When the recoil ejection of F from the surface of initially bare diamond(100), with symmetric dimers (2×1), then modified (added F: 4.0 per nm²) (kick along the outward normal to the F atom, which has 1 F-C bond to the surface and is outermost, 1.01 nm² cell at 0 K, one trajectory after a recoil of 5.59 eV) is calculated with r²SCAN molecular dynamics, the height of the F atom above its initial position at 7.6 fs is 0.53 Å, the height of the F atom above its initial position at 17.61 fs is 1.05 Å, the height of the F atom above its initial position at 31.84 fs is 1.56 Å and the height of the F atom above its initial position at 50.04 fs is 2.06 Å.